Computed values

We ran HSE06 ΔSCF on r2SCAN+rVV10 geometries on a surface Hf atom (bonded to 6 O and H; 1.0 Å below the adsorbate-free surface's top heavy atom) beside reacted SiH4 (split into SiH3 (on Hf and O) and H (on Hf)) on bare m-HfO2(001) surface (coverage 0.95 × 10¹⁴ cm⁻²) (remark: its lab check passed, but had no case like this; the surface is metastable, as it has a lower form; other products may be lower; less sure for a transition metal in a compound) and found that its Hf 4f7/2 chemical shift referenced to the substrate's own Hf 4f7/2 line is -0.21 eV.